DFT results

crystal  symmetry  system  functional  remark  computed band gap at the surface [eV]
triclinic CdC12N2H10Br2  P-1, triclinic  (01-1) surface, outermost layer H, subsurface Br  r2SCAN+rVV10  -  2.19
orthorhombic ordered Sn0.5Ge0.5O2  Cmmm, orthorhombic  (100) surface, outermost layer O, subsurface SnGeO2  r²SCAN  -  1.41
NaErCl4  P2/c  (100) surface, ending in half a plane of Na over Cl  r2SCAN+rVV10  4f levels left out  5.36
monoclinic Sr2PdIrO6  C2/m, monoclinic  (100) surface, outermost layer Sr, subsurface O  r²SCAN  -  0.54
LiSrBi  Pnma  (001) surface, ending in Li over Bi  r2SCAN+rVV10  -  0.92
orthorhombic AgCrHfS4  Imma, orthorhombic  (101) surface, outermost layer half a layer of Cr, subsurface Ag  r²SCAN  -  0.23
pavonite (AgBi3S5)  -  (010) surface, outermost layer AgBi3S5, subsurface AgBi3S5  r²SCAN  -  0.74
Sm(NH2SO3)3·H2O  P-1  (001) surface, ending in O (out of SO) over half a plane of O, H, S (out of SO) and N2HO  r2SCAN+rVV10  4f levels left out  4.92
TlSn2Br5  I4/mcm  (001) surface, ending in half a plane of Sn2Br over 2 Br  r2SCAN+rVV10  -  2.51
Ruddlesden–Popper Sr2FeO3F  -  (100) surface, outermost layer Sr2FeO3F, subsurface Sr2FeO3F  r2SCAN+U  -  2.59
monoclinic SrSiS3  C2/m, monoclinic  (001) surface, outermost layer SrS3, subsurface 2 Si  r²SCAN  -  3.04
tetragonal ordered Hf0.5Zr0.5O2  I4_1/a, tetragonal  (114) surface, outermost layer 4 O, subsurface HfZr  r²SCAN  -  3.82